DFT results

Q: What does r²SCAN give for F substituting for O (site 5 of 5) in Al2GeSiO7 (Cm) (7.14% F)?
A: The total magnetic moment per cell is 1 μB.

Q: What does r²SCAN give for a neutral vacancy on the Ga sublattice (VGa) (site 3 of 3) in Al2Ga3InN6 (#8) (36-atom supercell)?
A: The total magnetic moment per cell is 3 μB and the maximum local spin moment is 0.530 μB.

Task: estimate the TPSS result for a neutral vacancy on the Cl sublattice (VCl) in vacancy-ordered double perovskite rubidium hexachlorotellurate (36-atom supercell).
Answer: total magnetic moment per cell 1 μB and maximum local spin moment 0.354 μB

Q: What does GGA-PBEsol give for Bi substituting for Nb (next to 3 C and 2 N) in Nb3VC2N2 (P-6m2) (16.7% Bi) (remark: doubtful)?
A: The total magnetic moment per cell is 0.006 μB and the maximum local spin moment is 0.005 μB.

Task: estimate the MS2 result for an In-for-Ti substitution (InTi) in rutile titanium dioxide (#136) (doped with 25% indium).
Answer: total magnetic moment per cell 1 μB and maximum local spin moment 0.247 μB

Task: estimate the rev-vdW-DF2 result for a Fe-for-W substitution (FeW) in MoWS2Te2 (#156) (1-in-4 replacement).
Answer: total magnetic moment per cell 2.003 μB and maximum local spin moment 1.861 μB

Task: estimate the LDA result for Bi substituting for Nb (site 1 of 2) in TaNbN2 (P-6m2) (1 in 12) (remark: doubtful).
Answer: total magnetic moment per cell 0.000 μB

Q: What does PBE+D3(BJ) give for neutral F in an interstitial position (F_i) in cuprite (cuprous oxide) (24-atom supercell) (remark: doubtful: the moment doesn't fit the electron count, so bands are partly filled on this k-mesh)?
A: The total magnetic moment per cell is 0.715 μB and the maximum local spin moment is 0.086 μB.

Q: What does GGA-PBEsol give for a Pb-for-Li substitution (PbLi) in LiRbO (#194) (1-in-8 replacement) (remark: doubtful)?
A: The total magnetic moment per cell is 1 μB.

Task: estimate the WC result for an Au-for-Cd substitution (AuCd) in PtCdF6 (#148) (1-in-4 replacement).
Answer: total magnetic moment per cell 1 μB and maximum local spin moment 0.486 μB

Q: What does LDA give for N substituting for O (site 5 of 6) in MgZnO2 (Cm) (16.7% N)?
A: The total magnetic moment per cell is 1 μB and the maximum local spin moment is 0.783 μB.

Q: What does GGA-PBE give for a Sn-for-In substitution (SnIn) in indium tantalate (#65) (doped at 1 in 4, biaxially strained by +2% in the (100) plane (tetragonal {110})) (remark: doubtful)?
A: The total magnetic moment per cell is 0.232 μB and the maximum local spin moment is 0.047 μB.